Computed values

1. ZrTiHf2O8 [Immm]: B1WC calculated energy band gap 4.01 eV
2. Cu$_{3}$PS$_{4}$ [Pmn2$_{1}$, No. 31]: hybrid DFT (HSE06) calculated energy band gap 2.29 eV
3. Ga$_{2}$HfZr [Amm2, No. 38]: DFT (LDA) calculated energy band gap 0.00 eV
4. Ag2MgGeSe2Te2 [C2], on the lattice of Ag2CdGeSe2Te2: hybrid DFT (HSE06) calculated energy band gap 0.98 eV
5. Al2S2Se [Cc]: r²SCAN+SOC calculated energy band gap 3.43 eV
6. Co$_{2}$Pd$_{5}$Pt [I4/mmm, No. 139]: PBEsol+DMFT calculated energy band gap 0.00 eV
7. CGaNbSc$_{2}$ [P4/mmm, No. 123]: DFT (LDA) calculated energy band gap 0.00 eV
8. Mg4TeO7 [R3]: hybrid DFT (HSE06) calculated energy band gap 3.55 eV
9. Ni2CuSn [I4/mmm], +1% biaxial strain in the (001) plane: hybrid DFT (HSE06) (remark: doubtful: it relaxed to a cell whose proportions differ from the given one's by over 8%) calculated energy band gap 0.00 eV
10. Nb$_{4}$W [P$\bar{1}$, No. 2]: HSE12s calculated energy band gap 0.00 eV
11. Be$_{2}$CdSe$_{6}$Zn$_{3}$ [P3m1, No. 156]: hybrid DFT (HSE06) calculated energy band gap 2.38 eV
12. AuCuRb$_{2}$Se$_{2}$ [C2/m, No. 12], -1% uniaxial strain along [100]: hybrid DFT (HSE06) calculated energy band gap 2.34 eV
13. O$_{2}$Te [Pmc2$_{1}$, No. 26]: B3LYP calculated energy band gap 5.01 eV [measured: O2Te (α, P41212): optical gap = 3.75 eV]
14. BeH2 [I-42d], -1.2% uniaxial strain along [100]: QSGW calculated energy band gap 8.21 eV
15. Li2InGaSeTe3 [P1], at 6 GPa: rev-vdW-DF2 calculated energy band gap 0.19 eV
16. Au2Ga2S3Se [P3m1], at 3 GPa: HISS calculated energy band gap 0.00 eV
17. Zn6In2N [Fm-3m]: DFT (LDA) calculated energy band gap 0.00 eV
18. Mg$_{6}$O$_{8}$Ti [Fm$\bar{3}$m, No. 225], +1.5% uniaxial strain along [001], other dimensions held: hybrid DFT (HSE06) calculated energy band gap 5.52 eV
19. Cs2Bi2O5 [P1], -1.5% uniaxial strain along [100]: evGW0@r²SCAN calculated energy band gap 3.25 eV
20. CsCl-type FeSi, +2% biaxial strain in the (111) plane, other dimensions held: hybrid DFT (HSE06) calculated energy band gap 0.00 eV [measured: unstrained FeSi (B20, P213): band gap = 0.06 eV (approximate value)]
21. Al$_{4}$AsP$_{3}$ [P3m1, No. 156]: DFT (r2SCAN) calculated energy band gap 2.04 eV
22. AgMgPdZn [F$\bar{4}$3m, No. 216]: hybrid DFT (HSE06) calculated energy band gap 0.00 eV
23. AsFe$_{5}$Si [P4/mmm, No. 123], -3% biaxial strain in the (001) plane: hybrid DFT (HSE06) calculated energy band gap 0.00 eV
24. SnSi7C8 [P-4m2]: TASK calculated energy band gap 1.68 eV
25. AlCuMg [Imma, No. 74], at 5 GPa: vdW-DF2 calculated energy band gap 0.00 eV
26. BaF$_{6}$Fr$_{2}$Sr [Fm$\bar{3}$m, No. 225], -2% biaxial strain in the (111) plane: DFT (LDA) (remark: doubtful: the cell may not be fully relaxed) calculated energy band gap 5.20 eV
27. BN [F-43m], -1% uniaxial strain along [001]: hybrid DFT (HSE06) calculated energy band gap 5.73 eV [measured: unstrained BN (cubic, F-43m): band gap = 6.0 eV]
28. VAgSi2 [P4/mmm]: HISS+SOC calculated energy band gap 0.00 eV
29. Cd$_{2}$Ti [P4/nmm, No. 129]: PBEsol+DMFT calculated energy band gap 0.00 eV
30. Br$_{3}$LiSn [P2$_{1}$/m, No. 11]: hybrid DFT (HSE06) calculated energy band gap 3.34 eV
31. BrI$_{2}$In [Cm, No. 8]: HSE06+D3 calculated energy band gap 2.75 eV
32. Au$_{2}$S$_{4}$SiZn [Pmn2$_{1}$, No. 31], -2.4% biaxial strain in the (001) plane: hybrid DFT (HSE06) (remark: doubtful: two programs disagree under PBEsol) calculated energy band gap 2.38 eV